First-principles data

crystal, space group, theory, E_form [eV/atom]
Ag2CdSnTe3Se, Cm, r2SCAN, -0.30
Zr2Ni2InSb, I-42d, r2SCAN, -0.72